{"formula": "dangling bond of O3≡Si• type near the SiO2/Si0.5Ge0.5(001) interface (Si0.5Ge0.5 strained to Si)", "case": "3.6 Å into the amorphous SiO2 from interface 2, total charge 0, reaction: Si• + H2S → Si-SH + H", "xc": "RPBE", "remark": "one path at one site in one model; an end point may not be fully relaxed; not checked against measurements", "energy of the reaction-path starting point relative to the neutral dangling bond and H2S at infinite separation [eV]": 0.37, "EFS relative to neutral DB + H2S(g) [eV]": 0.68}